First-principles data

[DFT-PBE] YLuSi2O7 (space group C2), -1.5% biaxial strain in the (001) plane: harmonic average of the effective mass of holes over crystal directions = 2.801 mₑ, E(ε) − E(0) = 4.167 meV per atom, mean in-plane stress (negative in compression) = -3.275 GPa
[PBE+D3(BJ)] rhombohedral Zn₂AsI (space group R3m, rhombohedral): harmonic average of the effective mass of holes over crystal directions = 0.129 mₑ
[DFT-PBE] AgCuBr2 (space group P3m1), +0.5% biaxial strain in the (0001) plane: harmonic average of the effective mass of holes over crystal directions = 0.534 mₑ, E(ε) − E(0) = 0.142 meV per atom, mean in-plane stress (negative in compression) = 0.191 GPa
[DFT-PBE] tetragonal ordered Sn₀.₂₅Si₀.₂₅Ge₀.₅ (space group I4̄2d, tetragonal), (001) in-plane biaxial strain of +1.5% (remark: doubtful: the gap is so narrow that the bands may be inverted): harmonic average of the effective mass of holes over crystal directions = 0.040 mₑ